Simulation summary

## lithium beryllium phosphide (LiBeP) (No. 129)
DFT-PBE results
crystallographic density Dx: 2.00 g/cc
energy relative to competing phases: -126 meV/atom
cohesive energy: 3.54 eV per atom
experimental value: density = 1.98 g/cm³ (anti-PbFCl type)

## potassium titanium fluoride (K2TiF6) (No. 164)
hybrid DFT (HSE06) results
computed minimum direct energy gap: 7.25 eV
crystallographic density Dx: 2.93 g/cc
energy relative to competing phases: 11 meV/atom
experimental value: density = 3.012 g/cm³ (trigonal)

## rubidium calcium chloride (RbCaCl3) (No. 167)
DD-r2SCANH with spin-orbit coupling results
bandgap difference (lowest direct − fundamental, DD-r2SCANH): 0.00 eV

## lanthanum zirconium germanide (LaZrGe) (No. 139), no spin
DFT (r2SCAN) results
enthalpy of formation: -0.72 eV per atom

## Li3Co2RuO6 (C2)
r2SCAN+U results
atomic volume: 9.1 A^3/atom

## Mo9O25P (No. 1)
r2SCAN+U results
bulk modulus B: 150 GPa

## calcium actinium phosphide (CaAc2P2) (No. 129)
DFT (r2SCAN) results
atomic volume: 34.2 A^3/atom

## BeGeN2 (No. 33)
DFT (r2SCAN) results
atomic volume: 9.2 A^3/atom

## AsClHg3Se4 (No. 186)
hybrid DFT (HSE06) results
computed electronic band gap: 1.85 eV

## cobalt iron fluoride (CoFe2F6) (No. 136)
r2SCAN+U results
net spin moment: 0.00 μB per atom

## V-Mn-Ir compound VMnIr2 (No. 123)
DFT (r2SCAN) results
atomic volume: 13.8 A^3/atom

## AsGeY (No. 156)
DFT (r2SCAN) results
net spin moment: 0.00 μB per atom